1. CaLaAlO4 (I4mm), Ge substituting for Al, 1 in 5: r2SCAN substitution energy 6.1 eV
2. MoP(10-10) surface (P6_3/mmc), d_slab = 8.3 Å: LDA density of states within about 0.2 eV of the Fermi level 0.670 states/eV per atom
3. CaAl2Si2, (11-20) film, about 8 Å thick, with Sr for the outermost Ca: optB88-vdW calculated band gap 0.4 eV
4. LaFeSi (P4/nmm), neutral La antisite on the Fe site (La(Fe)), cell size N_atoms = 24: PBEsol mean outward shift of the defect site's first shell of neighbours 0.437 Å, largest shift of a host atom 0.473 Å
5. BaPbSn2S4(010) surface (C2/m), d_slab = 6.3 Å: PBEsol mean distance to the nearest neighbour 2.663 Å, distance between the film's outermost nuclei 4.285 Å, shortest distance between two atoms 2.487 Å
6. Rb4IrAuC4 (P-3m1), (11-20) surface, 8.3 Å film: HSE06@PBE (remark: doubtful: the k-mesh, or the interpolation on it, may be too coarse) electron affinity 1.8 eV
7. Ni3Sn (P6_3/mmc), Pb replacing Sn (Pb(Sn)), 1/6 substitution: PBEsol density of states within about 0.4 eV of the Fermi level 0.762 states/eV per atom
8. Cd3Zn2S3Se2 (R3m): PET-MAD-S 1.6+D3(BJ) (machine-learned potential) shear modulus (Hill average) 19.38 GPa, Young's modulus (Hill average) 52.54 GPa, elastic constant C11 88.77 GPa, elastic constant C12 44.48 GPa, elastic constant C13 43.21 GPa, elastic constant C33 109.0 GPa
9. Sc4InN5 (C2/m): PBE volume 12 Å³/atom
10. C (C2/m), neutral vacancy (v(C)) (site 2 of 2), cell size N_atoms = 36: B3LYP (remark: doubtful: the moment doesn't fit the electron count, so bands are partly filled on this k-mesh) calculated gap between filled and empty levels 0.000 eV, net spin moment of the cell 1 μB, largest spin moment on one atom 0.165 μB
11. Pb3S2Se (P-1), neutral Se antisite on the Pb site (Se(Pb)) (next to 5 S and 1 Se), cell size N_atoms = 36: PBEsol (remark: doubtful: the moment doesn't fit the electron count, so bands are partly filled on this k-mesh) net spin moment of the cell 0.667 μB, largest spin moment on one atom 0.164 μB
12. Sr4MgZnB4O12 (C2/m): PBE mean electron effective mass 0.50 m_e
13. Fe2Co(010) surface (Fmmm), d_slab = 6.0 Å: PBEsol net magnetic moment 2.3 μB/atom
14. ScInN2 (R-3m), (11-20) surface, 4.9 Å film: MACE-MPA-0+D3(BJ) (machine-learned potential) surface energy 2.4 J/m2
15. ZnSc2O4 (R3m): PBE (remark: doubtful: it includes the strain energy of another functional's geometry) formation energy -2.9 eV/atom
16. θ-Al2Cu (I4/mcm), (101) surface, 3.8 Å film: PET-OMat-S (machine-learned potential) surface energy 1.1 J/m2
17. Zr5Be (R32): PET-OMAD-S (machine-learned potential) (remark: doubtful: the cell and its end members may not have kept one structure) energy of mixing from Be and Zr in the P63/mmc structure 63.93 meV/atom
18. HfZrS4 (C2/m), sheet, 2 layers: PBE+D3(BJ) electron affinity 5.3 eV
19. Na2PtC2 (P-3m1), neutral Pt vacancy, 30-atom cell, from the pure elements: PBEsol (remark: doubtful: it includes the strain energy of another functional's geometry) formation energy 1.7 eV
20. Si3Ge2Sn (Cm): PET-OMat-S (machine-learned potential) elastic Debye temperature 370.0 K
21. CeCo2Si2 (I4/mmm), neutral Ce vacancy, 25-atom cell, from the pure elements: PBEsol formation energy 4.3 eV
22. PdNiGeSi (Pmn21), (100) surface, 5.1 Å film: PBE work function 4.4 eV
23. 1H-CaAlSi(11-20) surface, d_slab = 8.4 Å: PBEsol density of states within about 0.2 eV of the Fermi level 0.548 states/eV per atom
24. hcp Cd(0001) surface, d_slab = 16.9 Å: PBEsol surface energy 0.3 J/m2; vs experiment: Cd (phase not stated): mean surface energy 0.67 J/m² (573 K)